Relaxed structures from a DFT study of CH3CO adsorbed on Rh(111) precovered with 11.9 O per nm²

They can include metastable forms and reference structures, such as a clean host or a free molecule. Learned potentials proposed many of the starting structures, and made any amorphous part.

A slab (C2H3O13Rh64), relaxed in rev-vdW-DF2 with the first 32 atoms held:
82
Lattice="10.7803 0 0 -5.3901 9.336 0 0 0 25" pbc="T T F"
Rh 0 1.556 6
Rh 2.695 1.556 6
Rh 5.39 1.556 6
Rh 8.085 1.556 6
Rh -1.347 3.89 6
Rh 1.347 3.89 6
Rh 4.043 3.89 6
Rh 6.738 3.89 6
Rh -2.695 6.224 6
Rh 0 6.224 6
Rh 2.695 6.224 6
Rh 5.39 6.224 6
Rh -4.043 8.558 6
Rh -1.348 8.558 6
Rh 1.348 8.558 6
Rh 4.043 8.558 6
Rh 1.347 0.778 8.2
Rh 4.043 0.778 8.2
Rh 6.738 0.778 8.2
Rh 9.433 0.778 8.2
Rh 0 3.112 8.2
Rh 2.695 3.112 8.2
Rh 5.39 3.112 8.2
Rh 8.085 3.112 8.2
Rh -1.347 5.446 8.2
Rh 1.347 5.446 8.2
Rh 4.043 5.446 8.2
Rh 6.738 5.446 8.2
Rh -2.695 7.78 8.2
Rh 0 7.78 8.2
Rh 2.695 7.78 8.2
Rh 5.39 7.78 8.2
Rh 2.703 4.671 10.341
Rh -1.345 7.011 10.346
Rh -2.69 9.333 10.348
Rh 5.394 0 10.411
Rh 8.083 0 10.38
Rh 1.353 2.337 10.379
Rh 4.044 2.335 10.39
Rh 6.735 2.324 10.37
Rh 9.432 2.331 10.374
Rh 0.004 4.67 10.379
Rh 5.397 4.67 10.369
Rh 8.08 4.669 10.387
Rh -4.039 7.002 10.378
Rh 1.352 7.003 10.388
Rh 4.05 7.003 10.38
Rh 5.392 9.325 10.382
Rh 2.678 1.566 12.602
Rh 1.424 3.942 12.603
Rh 3.999 3.968 12.587
Rh 6.681 3.958 12.601
Rh -2.76 6.212 12.619
Rh -0.01 6.212 12.612
Rh 2.726 6.17 12.597
Rh -4.094 8.516 12.608
Rh 4.066 8.503 12.617
Rh 0.007 1.573 12.681
Rh 5.35 1.596 12.746
Rh 8.063 1.564 12.734
Rh -1.34 3.902 12.679
Rh 5.413 6.243 12.719
Rh 1.358 8.524 12.746
Rh -1.386 8.548 12.862
O 1.352 0.749 13.817
O 9.465 0.714 13.842
O 0.097 3.178 13.833
O 8.018 3.207 13.846
O -1.378 5.47 13.833
O 6.716 0.779 13.897
O 3.955 0.881 13.914
O 5.314 3.254 13.852
O 2.704 4.685 13.946
O -2.852 7.696 13.903
O 0.037 7.669 13.908
O 2.767 7.66 13.855
C 5.503 6.48 14.79
O 5.102 7.53 15.199
H 7.066 5.096 15.334
H 5.421 4.521 15.65
C 6.072 5.405 15.682
H 6.127 5.811 16.7

A slab (C2H3O13Rh64), relaxed in rev-vdW-DF2 with the first 32 atoms held:
82
Lattice="10.7803 0 0 -5.3901 9.336 0 0 0 25" pbc="T T F"
Rh 0 1.556 6
Rh 2.695 1.556 6
Rh 5.39 1.556 6
Rh 8.085 1.556 6
Rh -1.347 3.89 6
Rh 1.347 3.89 6
Rh 4.043 3.89 6
Rh 6.738 3.89 6
Rh -2.695 6.224 6
Rh 0 6.224 6
Rh 2.695 6.224 6
Rh 5.39 6.224 6
Rh -4.043 8.558 6
Rh -1.348 8.558 6
Rh 1.348 8.558 6
Rh 4.043 8.558 6
Rh 1.347 0.778 8.2
Rh 4.043 0.778 8.2
Rh 6.738 0.778 8.2
Rh 9.433 0.778 8.2
Rh 0 3.112 8.2
Rh 2.695 3.112 8.2
Rh 5.39 3.112 8.2
Rh 8.085 3.112 8.2
Rh -1.347 5.446 8.2
Rh 1.347 5.446 8.2
Rh 4.043 5.446 8.2
Rh 6.738 5.446 8.2
Rh -2.695 7.78 8.2
Rh 0 7.78 8.2
Rh 2.695 7.78 8.2
Rh 5.39 7.78 8.2
Rh 0.007 0.005 10.372
Rh 2.693 0.012 10.361
Rh 5.378 0.022 10.383
Rh 8.079 0.002 10.376
Rh -1.347 2.338 10.377
Rh 1.339 2.336 10.387
Rh 4.041 2.336 10.388
Rh 6.739 2.335 10.38
Rh -0.003 4.646 10.371
Rh 2.695 4.653 10.365
Rh 5.392 4.663 10.375
Rh 8.082 4.667 10.389
Rh -4.042 7.001 10.377
Rh -1.337 6.99 10.354
Rh 1.348 6.999 10.374
Rh 4.037 7.004 10.375
Rh -1.312 8.543 12.494
Rh 1.321 8.529 12.537
Rh 2.726 1.531 12.611
Rh 8.025 1.5 12.588
Rh 0.027 6.256 12.578
Rh 2.672 6.278 12.587
Rh 3.965 8.539 12.6
Rh 6.734 3.849 12.682
Rh 4.022 3.859 12.696
Rh 5.37 6.225 12.667
Rh -2.673 6.253 12.706
Rh -4.029 8.564 12.73
Rh 5.376 1.363 12.789
Rh -0.042 1.517 12.819
Rh -1.357 3.877 12.774
Rh 1.347 3.908 12.799
O 6.723 5.443 13.849
O 3.98 5.492 13.831
O 5.298 7.79 13.84
O 9.249 0.672 13.886
O 1.44 0.773 13.897
O 2.739 3.026 13.889
O 5.386 3.021 13.852
O 8.025 2.999 13.867
O -0.018 3.109 13.949
O -1.278 5.534 13.857
O 1.351 5.622 13.875
O -2.531 7.864 13.862
C 5.525 0.415 14.566
O 0.918 8.786 14.611
H 3.734 0.769 15.638
C 4.819 0.896 15.786
H 4.999 1.974 15.909
H 5.153 0.328 16.663

A slab (C2H3O13Rh64), relaxed in rev-vdW-DF2 with the first 32 atoms held:
82
Lattice="10.7803 0 0 -5.3901 9.336 0 0 0 25" pbc="T T F"
Rh 0 1.556 6
Rh 2.695 1.556 6
Rh 5.39 1.556 6
Rh 8.085 1.556 6
Rh -1.347 3.89 6
Rh 1.347 3.89 6
Rh 4.043 3.89 6
Rh 6.738 3.89 6
Rh -2.695 6.224 6
Rh 0 6.224 6
Rh 2.695 6.224 6
Rh 5.39 6.224 6
Rh -4.043 8.558 6
Rh -1.348 8.558 6
Rh 1.348 8.558 6
Rh 4.043 8.558 6
Rh 1.347 0.778 8.2
Rh 4.043 0.778 8.2
Rh 6.738 0.778 8.2
Rh 9.433 0.778 8.2
Rh 0 3.112 8.2
Rh 2.695 3.112 8.2
Rh 5.39 3.112 8.2
Rh 8.085 3.112 8.2
Rh -1.347 5.446 8.2
Rh 1.347 5.446 8.2
Rh 4.043 5.446 8.2
Rh 6.738 5.446 8.2
Rh -2.695 7.78 8.2
Rh 0 7.78 8.2
Rh 2.695 7.78 8.2
Rh 5.39 7.78 8.2
Rh 5.4 0.004 10.371
Rh 10.773 0.001 10.371
Rh 1.348 2.334 10.377
Rh 4.047 2.333 10.377
Rh 6.743 2.32 10.375
Rh 9.43 2.319 10.375
Rh 8.086 4.636 10.38
Rh 0.003 4.672 10.37
Rh 2.698 4.663 10.393
Rh 5.392 4.67 10.368
Rh -4.036 6.995 10.373
Rh -1.346 6.997 10.373
Rh 1.357 7.003 10.373
Rh 4.038 7.001 10.372
Rh -2.691 9.327 10.37
Rh 2.694 9.32 10.381
Rh -2.701 6.239 12.526
Rh 8.077 1.592 12.587
Rh -1.445 3.959 12.63
Rh 6.821 3.956 12.633
Rh -0.069 6.232 12.585
Rh 5.445 6.229 12.585
Rh -4.001 8.53 12.592
Rh -1.401 8.527 12.591
Rh -0.037 1.581 12.727
Rh 2.685 1.557 12.668
Rh 5.409 1.58 12.729
Rh 1.284 3.913 12.701
Rh 4.088 3.911 12.698
Rh 2.687 6.224 12.77
Rh 1.301 8.551 12.811
Rh 4.068 8.553 12.794
O 1.364 0.713 13.839
O 4.01 0.712 13.836
O 2.688 3.122 13.844
O 6.784 0.861 13.886
O 9.371 0.858 13.884
O -0.127 3.196 13.881
O 5.498 3.195 13.881
O 1.217 5.471 13.864
O 4.159 5.469 13.862
O -0.18 7.7 13.878
O 5.552 7.702 13.869
O 2.691 7.769 13.943
C 8.072 4.424 14.341
O -2.706 5.683 14.523
H 8.05 2.482 15.316
C 8.075 3.547 15.558
H -1.795 3.775 16.135
H 7.196 3.811 16.166

A slab (C2H3O13Rh64), relaxed in rev-vdW-DF2 with the first 32 atoms held:
82
Lattice="10.7803 0 0 -5.3901 9.336 0 0 0 25" pbc="T T F"
Rh 0 1.556 6
Rh 2.695 1.556 6
Rh 5.39 1.556 6
Rh 8.085 1.556 6
Rh -1.347 3.89 6
Rh 1.347 3.89 6
Rh 4.043 3.89 6
Rh 6.738 3.89 6
Rh -2.695 6.224 6
Rh 0 6.224 6
Rh 2.695 6.224 6
Rh 5.39 6.224 6
Rh -4.043 8.558 6
Rh -1.348 8.558 6
Rh 1.348 8.558 6
Rh 4.043 8.558 6
Rh 1.347 0.778 8.2
Rh 4.043 0.778 8.2
Rh 6.738 0.778 8.2
Rh 9.433 0.778 8.2
Rh 0 3.112 8.2
Rh 2.695 3.112 8.2
Rh 5.39 3.112 8.2
Rh 8.085 3.112 8.2
Rh -1.347 5.446 8.2
Rh 1.347 5.446 8.2
Rh 4.043 5.446 8.2
Rh 6.738 5.446 8.2
Rh -2.695 7.78 8.2
Rh 0 7.78 8.2
Rh 2.695 7.78 8.2
Rh 5.39 7.78 8.2
Rh 4.034 2.328 10.35
Rh 2.7 0.002 10.377
Rh 8.077 0.001 10.369
Rh -1.341 2.339 10.361
Rh 1.348 2.333 10.383
Rh 6.735 2.32 10.364
Rh -0.001 4.667 10.386
Rh 2.705 4.669 10.379
Rh 5.389 4.667 10.378
Rh 8.077 4.674 10.382
Rh -1.342 7.005 10.376
Rh 1.34 6.996 10.354
Rh 4.045 6.995 10.379
Rh 6.734 6.998 10.38
Rh 0.005 9.333 10.399
Rh 5.395 9.321 10.373
Rh 8.012 1.532 12.623
Rh 5.43 1.568 12.631
Rh 4.078 3.956 12.604
Rh 6.706 3.952 12.585
Rh -2.78 6.221 12.61
Rh 2.751 6.237 12.617
Rh -4.096 8.51 12.599
Rh 4.064 8.526 12.575
Rh 1.379 8.6 12.641
Rh -0.028 1.543 12.693
Rh -1.392 3.891 12.702
Rh 1.356 3.908 12.685
Rh 5.374 6.236 12.72
Rh 2.721 1.559 12.772
Rh -0.003 6.255 12.785
Rh -1.373 8.552 12.758
O 9.362 0.719 13.825
O 7.979 3.102 13.839
O 5.413 3.169 13.834
O 2.772 7.772 13.85
O 1.304 0.691 13.851
O 4.133 0.806 13.898
O -0.011 3.117 13.851
O 2.76 3.204 13.857
O -1.472 5.466 13.871
O 1.447 5.467 13.869
O -2.812 7.72 13.864
O 0.064 7.859 13.899
C 5.261 6.47 14.801
O 5.548 7.56 15.202
H 3.828 4.977 15.388
H 5.516 4.503 15.618
C 4.816 5.345 15.697
H 4.78 5.729 16.725

A slab (C2H3O13Rh64), relaxed in rev-vdW-DF2 with the first 32 atoms held:
82
Lattice="10.7803 0 0 -5.3901 9.336 0 0 0 25" pbc="T T F"
Rh 0 1.556 6
Rh 2.695 1.556 6
Rh 5.39 1.556 6
Rh 8.085 1.556 6
Rh -1.347 3.89 6
Rh 1.347 3.89 6
Rh 4.043 3.89 6
Rh 6.738 3.89 6
Rh -2.695 6.224 6
Rh 0 6.224 6
Rh 2.695 6.224 6
Rh 5.39 6.224 6
Rh -4.043 8.558 6
Rh -1.348 8.558 6
Rh 1.348 8.558 6
Rh 4.043 8.558 6
Rh 1.347 0.778 8.2
Rh 4.043 0.778 8.2
Rh 6.738 0.778 8.2
Rh 9.433 0.778 8.2
Rh 0 3.112 8.2
Rh 2.695 3.112 8.2
Rh 5.39 3.112 8.2
Rh 8.085 3.112 8.2
Rh -1.347 5.446 8.2
Rh 1.347 5.446 8.2
Rh 4.043 5.446 8.2
Rh 6.738 5.446 8.2
Rh -2.695 7.78 8.2
Rh 0 7.78 8.2
Rh 2.695 7.78 8.2
Rh 5.39 7.78 8.2
Rh -0.002 0.011 10.354
Rh 5.391 0.003 10.386
Rh 1.345 2.336 10.361
Rh 4.05 2.329 10.362
Rh 6.742 2.335 10.376
Rh 9.423 2.338 10.373
Rh -0.009 4.669 10.365
Rh 2.699 4.653 10.377
Rh 5.398 4.671 10.378
Rh 8.082 4.653 10.384
Rh -4.031 6.99 10.362
Rh -1.35 7.012 10.413
Rh 1.347 6.999 10.373
Rh 4.044 6.999 10.377
Rh -2.689 9.328 10.371
Rh 2.697 9.333 10.384
Rh -4.03 8.587 12.485
Rh 2.67 1.526 12.609
Rh 5.31 1.544 12.581
Rh 0.05 1.56 12.587
Rh 1.391 3.827 12.594
Rh 3.986 3.824 12.601
Rh -2.709 6.251 12.613
Rh -0.03 6.205 12.697
Rh 2.686 6.21 12.665
Rh 5.403 6.236 12.741
Rh -1.519 8.605 12.709
Rh 1.325 8.578 12.681
Rh 4.085 8.564 12.704
Rh 8.071 1.557 12.768
Rh -1.338 3.88 12.78
Rh 6.676 3.875 12.824
O 1.363 5.359 13.831
O 4.002 5.359 13.84
O -0.103 7.83 13.797
O 2.691 7.768 13.849
O 6.608 0.786 13.858
O 9.542 0.795 13.858
O 0.139 3.035 13.876
O 5.207 3.01 13.898
O 8.075 3.097 13.945
O -1.399 5.517 13.884
O 6.78 5.524 13.9
O 5.554 7.884 13.861
C 2.834 1.078 14.534
O -2.082 9.285 14.731
H 1.444 2.309 15.584
H 3.117 2.889 15.591
C 2.491 1.985 15.669
H 2.674 1.475 16.625

A slab (O12Rh64), relaxed in rev-vdW-DF2 with the first 32 atoms held:
76
Lattice="10.7803 0 0 -5.3901 9.336 0 0 0 25" pbc="T T F"
Rh 0 1.556 6
Rh 2.695 1.556 6
Rh 5.39 1.556 6
Rh 8.085 1.556 6
Rh -1.347 3.89 6
Rh 1.347 3.89 6
Rh 4.043 3.89 6
Rh 6.738 3.89 6
Rh -2.695 6.224 6
Rh 0 6.224 6
Rh 2.695 6.224 6
Rh 5.39 6.224 6
Rh -4.043 8.558 6
Rh -1.348 8.558 6
Rh 1.348 8.558 6
Rh 4.043 8.558 6
Rh 1.347 0.778 8.2
Rh 4.043 0.778 8.2
Rh 6.738 0.778 8.2
Rh 9.433 0.778 8.2
Rh 0 3.112 8.2
Rh 2.695 3.112 8.2
Rh 5.39 3.112 8.2
Rh 8.085 3.112 8.2
Rh -1.347 5.446 8.2
Rh 1.347 5.446 8.2
Rh 4.043 5.446 8.2
Rh 6.738 5.446 8.2
Rh -2.695 7.78 8.2
Rh 0 7.78 8.2
Rh 2.695 7.78 8.2
Rh 5.39 7.78 8.2
Rh 2.699 4.668 10.34
Rh -1.342 7.011 10.348
Rh 2.704 -0.001 10.351
Rh 5.393 0.001 10.426
Rh 8.075 0.007 10.377
Rh 1.353 2.335 10.382
Rh 4.043 2.329 10.393
Rh 6.739 2.321 10.376
Rh 9.433 2.331 10.377
Rh -2.694 4.665 10.386
Rh 0.005 4.669 10.38
Rh 5.399 4.659 10.361
Rh -4.035 7.005 10.364
Rh 1.345 7.005 10.387
Rh 4.036 7.012 10.364
Rh 5.39 9.333 10.383
Rh 5.404 6.239 12.49
Rh 2.678 1.56 12.608
Rh 1.418 3.935 12.599
Rh 3.997 3.963 12.6
Rh 6.684 3.958 12.612
Rh -2.766 6.207 12.627
Rh -0.012 6.215 12.616
Rh 2.728 6.163 12.6
Rh -4.099 8.511 12.624
Rh 4.072 8.495 12.611
Rh 0.005 1.567 12.684
Rh 8.066 1.556 12.743
Rh -1.341 3.901 12.682
Rh 5.351 1.61 12.78
Rh 1.368 8.515 12.768
Rh -1.387 8.545 12.894
O 1.349 0.743 13.823
O 0.095 3.173 13.835
O 8.022 3.205 13.849
O -1.381 5.471 13.83
O 9.473 0.692 13.85
O 6.722 0.776 13.911
O 3.949 0.884 13.93
O 5.322 3.292 13.877
O 2.693 4.68 13.939
O 2.811 7.649 13.872
O -2.874 7.683 13.913
O 0.042 7.661 13.925
